| compound | space group | case | theory | result |
|---|---|---|---|---|
| double perovskite barium manganese tungstate | - | temperature: 300 | r2SCAN+U | share of the heat-carrying phonons' scattering that is by four-phonon collisions at 300 K by the Boltzmann equation in r2SCAN+U 13.7 %; free path beyond which half of the heat is carried at 300 K by the Boltzmann equation in r2SCAN+U 12.3 nm |
| TaZn₃ | #221 | (1 1 0) face | r2SCAN | surface energy 2.24 J/m2 |
| HgGeSe | P21/m | (102) surface | r2SCAN+rVV10 | surface energy 0.38 J/m2 |
| BaCu₂O₄ | #88 | - | HSE06+D3 | net magnetic moment 0.00 μB/atom |
| L12 Ni₃Cu | - | - | PBEsol | mean spin polarisation of a current that phonons alone scatter 72 %; largest spin polarisation along any direction of a current that phonons alone scatter 72 %; size of the mean spin polarisation of a current that phonons alone scatter 72 %; phonon-limited resistivity at 300 K along the best direction 2.35 μΩ cm |
| CsSmCdTe₃ | #63 | - | HSE06 | mean mass of the heavier carrier in HSE06 0.55 mₑ |
| Sr₂CaPbSe₄ | #123 | - | r2SCAN+rVV10 | net magnetic moment 0.00 μB/atom |
| Ba₆Bi₃O₂ | #139 | - | r2SCAN, with independent particles | film's extinction coefficient k at 365 nm 1.29; film's refractive index n at 365 nm 2.67 |